Calculated properties

GGA-PBEsol run on GaAl4P2As3 (Imm2), (100) surface, 4.0 Å film finished: conduction band minimum below the vacuum level = 3.80 eV
SevenNet-l3i5 (machine-learned potential) run on Mo1 Ta6 W1 (#139) finished: c44 = 31.74 GPa, VRH Poisson's ratio = 0.419, isotropic aggregate VP = 3.867 km/s, transverse sound velocity vt of the polycrystalline aggregate = 1.444 km/s, θD from the mean sound velocity = 187.4 K
r²SCAN run on Ag1 Al1 Ru1 Ti1 (#119), neutral silver antisite on the titanium site (Ag_Ti), 36-atom cell finished: average DOS within approximately ±0.4 eV of the Fermi level = 0.461 states/eV per atom
GGA-PBEsol run on C1 Mn2 Zn1 (#194), (101̄0) surface, 4.9 Å film finished: magnetic moment per atom = 1.13 Bohr magnetons per atom
vdW-DF-cx run on Lu2 Pd6 Sc3 Y1 (#71) finished: calculated bandgap energy = 0.00 eV
r²SCAN run on Mo1 Zn4 Zr1 (#216) finished: a-axis lattice constant = 7.103 angstrom
r2SCAN+D3(BJ) run on Au1 K1 Se1 (#63), (010) surface, 16.3 Å film (remark: doubtful: it includes the strain energy of another functional's geometry) finished: surface energy per unit area = 0.33 J m-2
GGA-PBEsol run on Co1 Cu2 O5 Si1 (#12) (remark: doubtful: the moment doesn't fit the electron count, so bands are partly filled on this k-mesh) finished: average DOS within approximately ±0.4 eV of the Fermi level = 0.485 states/eV per atom, spin polarisation of the electronic states near the Fermi level = -43.30 %, largest local spin magnetic moment μ_spin = 2.534 μ_B
r2SCAN+rVV10 run on Bi3 Ga1 S3 Se3 (#6) finished: mean Se–neighbor distance (3 nearest neighbors) = 2.788 angstrom
MACE-MPA-0 (machine-learned potential) run on Ag2 Mo5 (#139), copper on the silver site (Cu_Ag), 1 in 10 finished: ΔE_sub = -0.05 eV
HSE run on Nb1 O4 V1 (#12), (001) surface, 18.7 Å film finished: surface energy per unit area = 0.72 J m-2
PET-MAD-S 1.6 (machine-learned potential) run on Hf4NbC2N3 (Cm) finished: enthalpy of formation = -1.54 eV per atom
GGA-PBEsol run on Al8 Fe4 Lu1 (#139), neutral missing aluminum atom (v_Al) (14-fold site), 26-atom cell (remark: doubtful) finished: total spin magnetic moment of the cell = 10.08 μ_B
GGA-PBEsol run on Ba4 Br2 Pd1 Pt1 (#10), neutral missing barium atom (v_Ba) (next to 3 Br, 1 Pd and 2 Pt), 32-atom cell, from the pure elements finished: formation enthalpy = 2.37 eV
DFT-LDA run on V7Sn (I4/mmm), (100) surface, 8.5 Å film (remark: doubtful: it includes the strain energy of another functional's geometry) finished: surface energy per unit area = 2.49 J m-2
GGA-PBEsol run on Ba2 Se8 Ti3 (#12) finished: min. optical phonon freq. at Γ (imag. as negative) = -60.71 cm^-1
optPBE-vdW run on sulfur trioxide (SO₃) (#14), iron on the sulfur site (Fe_S), 1 in 8 (remark: doubtful: it includes the strain energy of another functional's geometry) finished: ΔE_sub = 1.27 eV
HSE run on Co6 Ga4 Ge1 Sn3 (#5) finished: magnetic moment per atom = 0.37 Bohr magnetons per atom
r2SCAN+rVV10 run on S4 Sn1 Zr1 (#12), two-dimensional crystal, 2 layers finished: directional harmonic mean hole mass ⟨1/mh*⟩⁻¹ = 0.379 m_e
HSE run on PbCdSnTe3 (Imm2), (010) surface, 6.3 Å film (remark: doubtful: it includes the strain energy of another functional's geometry) finished: surface energy per unit area = 0.09 J m-2
r²SCAN run on zinc-blende SiGe, sulfur on the germanium site (S_Ge), 1 in 27 (remark: doubtful) finished: ΔE_sub = 1.46 eV
HSE run on Co1 Ga6 Ni2 (#164), (101̄0) surface, 3.5 Å film finished: work function = 4.04 eV
GGA-PBEsol run on Hf6MnAs2 (P31m), neutral Hf vacancy (14-fold site), 27-atom cell finished: average DOS within approximately ±0.4 eV of the Fermi level = 0.777 states/eV per atom, total spin magnetic moment of the cell = 0.000 μ_B, largest local spin magnetic moment μ_spin = 0.000 μ_B
GGA-PBEsol run on Ge1 S1 Y1 (#129) finished: average DOS within approximately ±0.2 eV of the Fermi level = 0.335 states/eV per atom, Hill shear modulus = 56.26 GPa, E_VRH = 139.1 GPa, c11 = 181.5 GPa, c12 = 61.90 GPa, c13 = 39.09 GPa